Computed values

compound & symmetry & case & functional & remark & calculated band gap Eg [eV] & experimental value \\
\hline
PbClI & Pnma & - & GLLB-SC & - & 4.7 & - \\
WFeRu6 & P4/mmm & [001]–[110] shear strain: +1.12% & HSE06 & not the ground state & 0.0 & - \\
TaPt2Al3 & P4/mmm & - & HSE06 & - & 0.0 & - \\
MgHgCdS3 & P3m1 & lattice parameters set to MgHgZnS3 values & HSE06@PBE & - & 1.9 & - \\
CdS & R3m & 6 GPa & HSE06 & - & 2.4 & CdS (wurtzite, P63mc) at ambient pressure: band gap 2.41 eV (direct) \\
BaAgCuPb2 & P4/nmm & - & PBEsol & - & 0.0 & - \\
MoWPt4 & C2/m & - & HSE06 & - & 0.0 & - \\
Ti2ZrO6 & P-3m1 & - & PBEsol & - & 1.5 & - \\
Na3AsS4 & I-43m & - & MN12-SX & - & 3.0 & - \\
Ti3Sn & Pm-3m & - & HSE06 & - & 0.0 & - \\
S & C2/c & at 3 GPa & LC-ωPBE & - & 7.1 & S (orthorhombic, Fddd) at ambient pressure: band gap 2.6 eV \\
Li2Ba2AsBi & Amm2 & - & r²SCAN & - & 1.0 & - \\
YTaO4 & P-4m2 & 5 GPa & HSE06@PBE & - & 4.4 & YTaO4 (phase not stated): optical gap 5.1 eV (undoped, absorption and luminescence spectra) \\
GaBP2 & P-4m2 & - & optB88-vdW & - & 0.5 & - \\
Sc6AsN5 & P31m & (0001) plane strained biaxially by +0.5% & DD-r2SCANH & - & 3.0 & - \\
Mg3HgZn4Se8 & P3m1 & -3% biaxial strain parallel to (0001), zero out-of-plane strain & r²SCAN & - & 1.1 & - \\